First-principles data

BaPdZnIn [R3m] / r²SCAN / volume-specific absorption cross-section σ_abs/V of a small sphere in H₂O (400–700 nm) 34 μm²/μm³ / volume-specific absorption cross-section σ_abs/V of a small sphere in H₂O (700–1350 nm) 5.4 μm²/μm³
Y3Pt2Zn [P4/mmm] / r²SCAN / volume-specific absorption cross-section σ_abs/V of a small sphere in H₂O (400–700 nm) 26 μm²/μm³ / volume-specific absorption cross-section σ_abs/V of a small sphere in H₂O (700–1350 nm) 6.5 μm²/μm³
ScNi4P2 [P4_2/mnm] / r²SCAN / volume-specific absorption cross-section σ_abs/V of a small sphere in H₂O (400–700 nm) 20 μm²/μm³ / volume-specific absorption cross-section σ_abs/V of a small sphere in H₂O (700–1350 nm) 6.0 μm²/μm³
Cu2IrGa [F-43m] / r²SCAN / volume-specific absorption cross-section σ_abs/V of a small sphere in H₂O (400–700 nm) 22 μm²/μm³ / volume-specific absorption cross-section σ_abs/V of a small sphere in H₂O (700–1350 nm) 5.1 μm²/μm³
CaZnGaAl2 [I4mm] / r²SCAN / volume-specific absorption cross-section σ_abs/V of a small sphere in H₂O (400–700 nm) 9.2 μm²/μm³ / volume-specific absorption cross-section σ_abs/V of a small sphere in H₂O (700–1350 nm) 5.8 μm²/μm³
Sr2Zn3Ga5 [P-4m2] / r²SCAN / volume-specific absorption cross-section σ_abs/V of a small sphere in H₂O (400–700 nm) 13 μm²/μm³ / volume-specific absorption cross-section σ_abs/V of a small sphere in H₂O (700–1350 nm) 6.3 μm²/μm³
Ca2Rh3IrSi4 [P-4m2] / r²SCAN / volume-specific absorption cross-section σ_abs/V of a small sphere in H₂O (400–700 nm) 23 μm²/μm³ / volume-specific absorption cross-section σ_abs/V of a small sphere in H₂O (700–1350 nm) 5.5 μm²/μm³
TiAuGa [P6_3/mmc] / r²SCAN / volume-specific absorption cross-section σ_abs/V of a small sphere in H₂O (400–700 nm) 13 μm²/μm³ / volume-specific absorption cross-section σ_abs/V of a small sphere in H₂O (700–1350 nm) 4.8 μm²/μm³